DFT results

MoS2/WS2/MoS2 van der Waals heterostructure with the stacking sequence AbA/BcB/AbA, sites labeled bottom to top, uppercase for anions and lowercase for cations, strained to the same lattice parameter / optB86b-vdW (remark: not checked against measurements) / calculated band gap 1.07 eV
polar o-Hf0.5Zr0.5O2 with 6.25% of the cations replaced by Y and 1.56% of the O sites left vacant as compensation, -1% biaxial strain relative to the polar phase's (001) plane, lowest-energy orientation for this phase, one Hf15Zr15Y2O63 SQS cell / HSE06 on r2SCAN+rVV10 geometries (remark: not checked against measurements) / calculated band gap (counting any defect levels) 4.91 eV
polar orthorhombic (Pca21) HfO2 with Ga on 18.8% of the cation sites and compensating vacancies on 4.69% of the O sites, stress-free, one quasi-random Hf26Ga6O61 cell / r2SCAN+rVV10 (remark: not checked against measurements) / calculated band gap (counting any defect levels) 4.20 eV
polar o-ZrO2 with 12.5% of the cations replaced by Te, unstressed, a single quasi-random Zr28Te4O64 supercell, uniform P reversal in which polar and spacer layers trade places / HSE06 on r2SCAN+rVV10 geometries / calculated band gap (at the transition state) 4.03 eV
polar orthorhombic (Pca21) HfO2 with Ba on 6.25% of the cation sites and compensating vacancies on 3.12% of the O sites, (001) film at 0% biaxial strain, one quasi-random Hf30Ba2O62 cell / HSE06 on r2SCAN+rVV10 geometries (remark: not checked against measurements) / calculated band gap (counting any defect levels) 5.44 eV
polar o-Hf0.5Zr0.5O2 with 3.12% of the cations replaced by Be and 1.56% of the O sites left vacant as compensation, cell and ions relaxed to zero stress, single Zr16Hf15BeO63 SQS cell / HSE06 on r2SCAN+rVV10 geometries (remark: not checked against measurements) / calculated band gap (counting any defect levels) 5.44 eV
monoclinic (P21/c) ZrO2 with Al on 6.25% and Sc on 6.25% of cation sites and compensating vacancies on 3.12% of O sites, cell and ions relaxed to zero stress, single Zr28Al2Sc2O62 SQS cell / DFT-PBEsol (remark: not checked against measurements) / calculated band gap (counting any defect levels) 3.53 eV
Hf0.5Zr0.5O2 + 6.25 at.% Ce (cation basis), orthorhombic Pbca, antipolar, +3% biaxial strain relative to the polar phase's (111) plane, lowest-energy orientation for this phase, one Hf15Zr15Ce2O64 SQS cell / HSE06 on r2SCAN+rVV10 geometries (remark: not checked against measurements) / calculated band gap (counting any defect levels) 3.81 eV
monoclinic (P21/c) Hf0.75Zr0.25O2 with Sc on 6.25% of the cation sites and compensating vacancies on 1.56% of the O sites, stress-free, one quasi-random Hf23Zr7Sc2O63 cell / hybrid DFT (HSE06) (remark: not checked against measurements) / calculated band gap (counting any defect levels) 5.20 eV
Ge-doped polar orthorhombic (Pca2_1) ZrO2 with Ge on 6.25% of the cation sites and uncompensated vacancies on 1.56% of the O sites, cell and ions relaxed to zero stress, single Zr30Ge2O63 SQS cell / HSE06 on r2SCAN+rVV10 geometries (remark: not checked against measurements) / calculated band gap (counting any defect levels) 3.68 eV
180° domain wall of (110) orientation in Hf0.5Zr0.5O2 in its polar orthorhombic Pca2_1 structure, with the tetragonal pattern kept and the polar layers in register, cations ordered in planes that alternate along a / r2SCAN+rVV10 (remark: not checked against measurements) / calculated band gap (of a single domain, on the supercell's k-mesh) 4.62 eV / calculated band gap (with the walls, on the supercell's k-mesh) 4.60 eV / valence band edge relative to a single domain's 0.04 eV / conduction band edge relative to a single domain's 0.02 eV
180°-twisted SnSe2 bilayer with AbC AcB stacking, sites labeled bottom to top, uppercase for anions and lowercase for cations / rev-vdW-DF2 (remark: not checked against measurements) / calculated band gap 0.53 eV
zincblende Al0.67Sc0.33N with 6.25% Hf and 2.08% charge-compensating vacancies on the cation sublattice, cell and ions relaxed to zero stress, single Al28Sc16Hf3N48 SQS cell / HSE06 on r2SCAN+rVV10 geometries (remark: this method missed its lab check) / calculated band gap (counting any defect levels) 2.77 eV
monoclinic (P21/c) ZrO2 with N on 3.12% of the anion sites and F on 3.12% of the anion sites, no external stress, supercell composition Zr32O60N2F2 / DFT-PBEsol (remark: not checked against measurements) / calculated band gap (counting any defect levels) 3.46 eV
La-doped layered hexagonal GaN (33.3% of cation sites, layers held flat), lattice-matched in plane to wurtzite (0001), biaxially strained by +1%, one SQS supercell (Ga32La16N48) / DFT (r2SCAN) (remark: the same calculation in HSE06 missed its lab check) / calculated band gap (counting any defect levels) 1.08 eV
α-PbO2-type TiO2 with 1 Ce for Ti in 8 formula units, stress-free, space group C2 / HSE06 on r2SCAN+rVV10 geometries (remark: not checked against measurements; the α-PbO2-type cell is partly reconstructed; the α-PbO2-type cell's phonons weren't tested) / calculated band gap 3.83 eV
(Mg, Sn) co-doped layered hexagonal AlN with 4.17% Mg and 4.17% Sn on the cation sites, layers held flat, cell and ions relaxed to zero stress, single Al44Mg2Sn2N48 SQS cell / DFT (r2SCAN) (remark: the same calculation in HSE06 missed its lab check) / calculated band gap (counting any defect levels) 3.26 eV
rutile phase of TiO2, (101) film coherently strained to RuO2, space group P21/c / DD-PBE0 on r2SCAN+rVV10 geometries (remark: not checked against measurements) / calculated band gap 3.02 eV
perovskite compound LaScO3, (001)-oriented film under -1% biaxial strain, space group P21/m / HSE06 on r2SCAN+rVV10 geometries (remark: not checked against measurements) / calculated band gap 5.88 eV
cell of 16 TiO2 units in the α-PbO2 structure with 1 Ti exchanged for Ta and 1 O for N, lowest in energy of the arrangements tried, cell shape and volume relaxed, space group P1 / HSE06 on r2SCAN+rVV10 geometries (remark: not checked against measurements; the α-PbO2-type cell's phonons weren't tested) / calculated band gap 3.63 eV
180° ferroelectric domain wall lying in the (11-20) plane of wurtzite CdS, armchair IDB, +3% biaxial strain in the c-plane / r2SCAN+rVV10 (remark: not checked against measurements; small changes of the gap are unreliable) / calculated band gap (of a single domain, on the supercell's k-mesh) 1.51 eV / calculated band gap (with the walls, on the supercell's k-mesh) 1.52 eV / valence band edge relative to a single domain's 0.01 eV / conduction band edge relative to a single domain's 0.02 eV
polar orthorhombic (Pca21) HfO2 with Ca on 3.12% of the cation sites and compensating vacancies on 1.56% of the O sites, (111) film at +2% biaxial strain, one quasi-random Hf31CaO63 cell, lowest unconstrained path found for polarization reversal in 32 formula units / HSE06 on r2SCAN+rVV10 geometries / calculated band gap (at the transition state) 5.55 eV
germanium-doped tetragonal-phase ZrO2 (P42/nmc), doping level 12.5% of cation sites, cell and ions relaxed to zero stress, single Zr28Ge4O64 SQS cell / HSE06 on r2SCAN+rVV10 geometries (remark: not checked against measurements; the tetragonal cell is distorted, and is tetragonal only on average) / calculated band gap (counting any defect levels) 5.33 eV
perovskite SrTiO3 with 4 Sr replaced by Ba in a supercell of 8 formula units, one quasi-random cell, (001) film at 0% biaxial strain, space group Cc / DD-PBE0 on r2SCAN+rVV10 geometries (remark: not checked against measurements; for one orientation of the dopants) / calculated band gap 3.58 eV